Simulation summary

transition-state theory on optB88-vdW//r2SCAN+rVV10 run on pristine Cu(100), reaction Hf(NMe2)4 → C8H23HfN4* + H* (by C-H scission; Hf(NMe2)4 = tetrakis(dimethylamido)hafnium) at a full inhibitor layer of butanethiol (bound by BuSH → C4H9S* + ½ H2; 5.9 per nm²), 1.01 nm² slab cell, gas phase at 10 Pa (remark: not checked against measurements; a surface atom is drawn up, over an unknown barrier; from a constrained structure, not a true saddle; the final products' energy is unknown; with estimated vibrations) finished: log10 of the site-normalized net reaction rate in s⁻¹ at 150 °C, with competing channels neglected = -41.8, log10 of the site-normalized net reaction rate in s⁻¹ at 250 °C, with competing channels neglected = -34.9, log10 of the site-normalized net reaction rate in s⁻¹ at 350 °C, with competing channels neglected = -30.1
transition-state theory on rev-vdW-DF2//r2SCAN+rVV10 run on pristine Ru(0001), reaction [C4H7O2]* + Ru(tmm)(CO)3 → [C4H7O2]Ru(tmm)(CO)2* + CO (Ru(tmm)(CO)3 = tricarbonyl(trimethylenemethane)ruthenium) at a full inhibitor layer of butanoic acid (bound by nPrCOOH → C4H7O2* + ½ H2; 6.3 per nm²), 1.57 nm² slab cell, gas phase at 10 Pa (remark: not checked against measurements; from a constrained structure, not a true saddle; the final products' energy is unknown; with estimated vibrations) finished: log10 of the site-normalized net reaction rate in s⁻¹ at 150 °C, with competing channels neglected = -66.2, log10 of the site-normalized net reaction rate in s⁻¹ at 250 °C, with competing channels neglected = -53.8, log10 of the site-normalized net reaction rate in s⁻¹ at 350 °C, with competing channels neglected = -45.3